Computed values

DFT-HSE06 gives Si-doped t-ZrO₂ (P42/nmc) with 3.12% cation substitution and 3.12% of O sites vacant, the vacancies left uncompensated (stress-free, one quasi-random Zr31SiO62 cell) (remark: not checked against measurements) a tr(ε_∞)/3 of 5.04.